When Ga1 Ni3 P3 (Imm2) is calculated with r2SCAN+rVV10, the V/N is 15 Å^3/atom. When Ga2 Pd1 S4 (Cmmm) (without spin polarization) is calculated with r2SCAN+rVV10, the ρ_calc is 4.68 g/cm3, the cohesive energy (E_coh) is 3.81 eV per atom and the DOS(E_F) is 0.061 per eV per atom. We ran r2SCAN+DMFT at 600 K with a fixed double counting, paramagnetic on Al5 Mn8 V11 (Cmmm) (double counting: fixed, bands: r2scan, kelvin: 600) and found that its energy gap from paramagnetic DMFT is 0.0 eV, its largest long-lived local moment along one axis in paramagnetic DMFT is 0.97 Bohr magnetons and its largest instantaneous local magnetic moment along one axis from DMFT is 2.19 Bohr magnetons. We ran r2SCAN+U+rVV10 on Fe1 Nb2 O7 (Cmmm) and found that its E_form is -2.3 eV per atom. We ran r2SCAN+U on Al2 Ni1 O4 (Imma) and found that its V/N is 9 Å^3/atom. When Ge1 Se3 (Pna2_1) is calculated with r2SCAN+rVV10, the theoretical energy band gap is 1.6 eV. As measured, Ge1 Se3 (amorphous) has an optical gap of 2.04 eV (film, evaporated, as-deposited, Tauc plot). We ran r2SCAN+U on Ge1 O2 Ti1 (P-1) and found that its magnetic moment is 0.0 μB/atom. We ran r2SCAN on Cr2 Si2 Sm1 (P4/mmm) and found that its V/N is 18 Å^3/atom. When C1 Ga1 N3 Zn1 (Pmc2_1) is calculated with r2SCAN+rVV10, the magnetic moment is 0.0 μB/atom. We ran derived from the RPA on the spins' coupling (on r2SCAN+U's orbitals) on Cr2 Mo4 O9 (P-3c1) and found that its E_FM − E_AFM for the lowest antiparallel configuration (RPA) is 354 meV per magnetic atom. We ran r2SCAN on F2 Mg1 (P6_3/mmc) (without spin polarization) and found that its E_form is -3.4 eV per atom. As measured, F2 Mg1 (P42/mnm) has a formation enthalpy of -1124.2 kJ/mol (298 K). We ran r2SCAN on BaIr2S4 (P21/m) (no spin) and found that its ρ_calc is 6.84 g/cm3 and its cohesive energy (E_coh) is 5.05 eV per atom. We ran r2SCAN on C1 Ti2 (Fd-3m) and found that its E_form is -0.7 eV per atom. When Cr1 Cu1 Fe1 Pt1 W4 (P-1) is calculated with r2SCAN, the E_form is 0.0 eV per atom. We ran r2SCAN on Ge2 V1 (P6_222) and found that its V/N is 14 Å^3/atom. When Mg1 O8 Pd1 W2 (P4_2/mmc) (start: HSE06) is calculated with derived from G0W0@HSE06, the E_g(G0W0) − E_g(HSE06) is 1.60 eV. We ran r2SCAN on the (100) face of Au3 Os5 Ta24 (Im-3) and found that its surface formation energy is 3.0 J/m^2. When Ca1 F2 Fe1 Na1 O2 (P4/nmm) is calculated with r2SCAN+U, the largest local moment is 3.87 Bohr magnetons, the net magnetization is 0.00 T and the energy of the lowest non-ferromagnetic order relative to the ferromagnetic state is -246 meV per magnetic atom. We ran r2SCAN on O3 Ru1 Sr1 (P6_3/mmc) and found that its largest local moment is 0.78 Bohr magnetons, its net magnetization is 0.00 T, its absolute spin polarisation at the Fermi level is 0.00 % and its energy of the lowest non-ferromagnetic order relative to the ferromagnetic state is -28 meV per magnetic atom. When O3 Ru1 Sr1 (orthorhombic, Pnma) is measured, the saturation magnetisation is 0.25 T (0 K). When O3 Ru1 Sr1 (perovskite, Pnma) is measured, the ordered moment is 1.4 μB (for Ru, neutron diffraction). We ran r2SCAN+U on Cu4O3(O2) (C2/c) and found that its modulus of elasticity in shear is 41 GPa and its Young modulus is 110 GPa. When ε-InSe (P-6m2) is calculated with r2SCAN+rVV10, the modulus of elasticity in shear is 15 GPa and the Young modulus is 39 GPa. When Mo2 N4 Zn3 (P-3m1) is calculated with r2SCAN, the ρ_calc is 7.71 g/cm3, the energy relative to competing phases is 72 meV/atom and the cohesive energy (E_coh) is 4.19 eV per atom. We ran r2SCAN+U on Ge2 O6 Ti1 (P4_2/mnm) and found that its modulus of elasticity in shear is 138 GPa and its Young modulus is 348 GPa. When C3 Zr4 (R-3m) is calculated with r2SCAN, the largest local moment is 0.09 Bohr magnetons, the net magnetization is 0.00 T, the absolute spin polarisation at the Fermi level is 0.00 % and the energy of the lowest non-ferromagnetic order relative to the ferromagnetic state is -10 meV per magnetic atom. We ran r2SCAN+rVV10 on Hf1 Nb2 O7 (P2_1/c) and found that its theoretical energy band gap is 3.2 eV. We ran r2SCAN+rVV10 on Ge3 Mo1 P5 (P-3) and found that its E_form is -0.1 eV per atom. When Cr1 Fe1 P2 (Pmn2_1) is calculated with r2SCAN, the ρ_calc is 5.71 g/cm3, the energy relative to competing phases is 55 meV/atom, the cohesive energy (E_coh) is 4.19 eV per atom and the DOS(E_F) is 0.33 per eV per atom. We ran HSE06 on AlPO4 (Pna21) and found that its theoretical energy band gap is 7.5 eV. As measured, AlPO4 (phase not stated) has an optical gap of 8.1 eV. We ran r2SCAN on the (111) face of Li1 O2 (Cccm) and found that its surface formation energy is 0.4 J/m^2. We ran r2SCAN+rVV10 on O3 S1 Sc1 Ta1 (P-1) and found that its E_form is -3.0 eV per atom. When AuGeNbO5 (Pca21) is calculated with r2SCAN, the V/N is 11 Å^3/atom. We ran HSE06 on Nb1 O4 Rh1 (P2_12_12) and found that its theoretical energy band gap is 2.6 eV.